{"compound": "NdN (neodymium mononitride)", "space_group": "Fm-3m", "system": "(110) surface, 8.8 Å thin film", "method": "PBEsol", "total magnetic moment per atom [Bohr magnetons per atom]": 1.50}
{"compound": "HgPb3Te4", "space_group": "Pm-3m", "method": "r2SCAN", "ρ_calc [g cm⁻³]": 8.293, "mean nearest-neighbour distance [Å]": 3.219, "length of lattice vector a [Å]": 6.438, "mean Pb–neighbor distance (6 nearest neighbors) [Å]": 3.219, "mean Hg–neighbor distance (6 nearest neighbors) [Å]": 3.219}